DFT results

compound, space group, method, remark, direct optical absorption onset E_onset at 1 μm⁻¹ [eV], calculated energy difference ΔE (absorption onset minus band gap) [eV], direct optical absorption onset E_onset at 10 μm⁻¹ [eV], direct contribution to the absorption coefficient at 589 nm [per μm], η_max of an ideal 0.5 μm thick solar cell (direct transitions only) [%]
Na2LiRhCl6, R3, r2SCAN shifted to the HSE06 gap, -, 3.72, 0.03, 3.82, 0.00, 0.5
MgMnSc2O6, "R-3, rhombohedral", r2SCAN+U shifted to the HSE06 gap, -, 4.38, 0.39, 4.55, 0.00, 0.0
LiAg2GaF6, "P21/c, monoclinic", r2SCAN shifted to the HSE06 gap, -, 4.94, 0.77, 7.06, 0.00, 0.0
C4H14O8P2Zn, C2/c, r2SCAN+rVV10 shifted to the HSE06 gap, -, 7.29, 0.11, 7.96, 0.00, 0.0
C9H16DyNaO9, P-1, r2SCAN+rVV10 shifted to the HSE06 gap, 4f levels left out, 6.87, 0.34, 7.24, 0.00, 0.0
Ba2Cu2FeF11, "P32, trigonal", r2SCAN+U shifted to the HSE06 gap, -, 4.84, 0.00, 5.60, 0.00, 0.0
C22H20F12HgN4P2, "P-1, triclinic", r2SCAN+rVV10 shifted to the HSE06 gap, -, 5.07, 0.32, 5.12, 0.00, 0.0
CaSmCuO3Cl, "P4/nmm, tetragonal", r2SCAN shifted to the HSE06 gap, 4f levels left out, 3.58, 0.83, 3.58, 0.00, 0.7
CsRbSnCl6, P312, r2SCAN+rVV10 shifted to the HSE06 gap, -, 4.60, 0.23, 4.96, 0.00, 0.0
CaMg3Br8, R-3m, r2SCAN+rVV10 shifted to the HSE06 gap, -, 5.50, 0.13, 6.35, 0.00, 0.0
CsK2CdBr5, "I4/mcm, tetragonal", r2SCAN+rVV10 shifted to the HSE06 gap, -, 4.23, 0.20, 5.00, 0.00, 0.0
LaBS3, "C2/m, monoclinic", r2SCAN shifted to the HSE06 gap, -, 3.09, 0.24, 3.58, 0.00, 4.1